DFT results

Au9 Ni1 Pt2 (C2/m, no. 12); MS-B86bl; density of states within about 0.4 eV of the Fermi level: 0.547 states/eV per atom
hcp Ag (P63/mmc); r2SCAN; density of states within about 0.4 eV of the Fermi level: 0.275 states/eV per atom; highest zone-centre vibration of the computed cell: 166.1 cm⁻¹
N1 Ti4 (Pm-3m, no. 221); LAK; density of states within about 0.4 eV of the Fermi level: 0.970 states/eV per atom
C1 Sn11 (P3m1, no. 156); optPBE-vdW; density of states within about 0.4 eV of the Fermi level: 0.252 states/eV per atom
hcp Au (P63/mmc); PBEsol; density of states within about 0.4 eV of the Fermi level: 0.323 states/eV per atom
Ba6 Ge3 Pb1 Sn2 (C2, no. 5); PBEsol; density of states within about 0.4 eV of the Fermi level: 0.498 states/eV per atom; shear modulus (Hill average): 17.07 GPa; Young's modulus (Hill average): 43.42 GPa; highest zone-centre vibration of the computed cell: 162.3 cm⁻¹; energy of mixing from Ba2SnGe and Ba2PbGe in the Amm2 structure: 0.238 meV/atom; Poisson's ratio (Hill average): 0.272
Cu1 Hf1 Zr2 (P4/mmm, no. 123); HSE06; density of states within about 0.4 eV of the Fermi level: 0.687 states/eV per atom
Mg8Sr3Er (P-4m2); HSE06 (remark: doubtful); density of states within about 0.4 eV of the Fermi level: 0.806 states/eV per atom